First-principles data

tetragonal Ir1 Pd1 Ti2 (space group P4/mmm) | r²SCAN | average Bader charge of Ti: 1.40 e | average Bader charge of Ir: -1.64 e | average Bader charge of Pd: -1.16 e